| compound | symmetry | system | functional | result |
|---|---|---|---|---|
| Co4Ta2Si3Ge | Amm2 | - | HSE06 hybrid DFT | density of states within about 0.2 eV of the Fermi level 0.322 states/eV per atom |
| NiSiP₂ | P4̄m2 | +1% biaxial strain in the (001) plane, other dimensions held | DFT (PBEsol) | density of states within about 0.2 eV of the Fermi level 0.413 states/eV per atom; mean Fermi velocity 5.108 10⁵ m/s; energy relative to the unstrained cell 2.317 meV/atom; mean in-plane stress, positive in tension 2.190 GPa |
| W2CoAg | Pmm2 | at 2 GPa | DFT-LDA | density of states within about 0.2 eV of the Fermi level 0.832 states/eV per atom; mean Fermi velocity 3.253 10⁵ m/s |
| La₂NAs | P4/mmm | - | DFT (PBEsol) | density of states within about 0.2 eV of the Fermi level 0.168 states/eV per atom; mean Fermi velocity 2.667 10⁵ m/s; shear modulus (Hill average) 53.31 GPa; Young's modulus (Hill average) 133.0 GPa; elastic constant C11 155.6 GPa; elastic constant C12 69.62 GPa |
| SrGa₆ | P4/mmm | - | MS2 | density of states within about 0.2 eV of the Fermi level 0.326 states/eV per atom |
| InMgSb | R3m | -1.2% biaxial strain in the (0001) plane | rMS-RPBEl | density of states within about 0.2 eV of the Fermi level 0.329 states/eV per atom |
| Hf4InAl | Cmmm | - | DFT (PBEsol) | density of states within about 0.2 eV of the Fermi level 0.437 states/eV per atom |
| Mg₂LuWO₆ | C2/m | - | DFT (PBEsol) | density of states within about 0.2 eV of the Fermi level 0.500 states/eV per atom |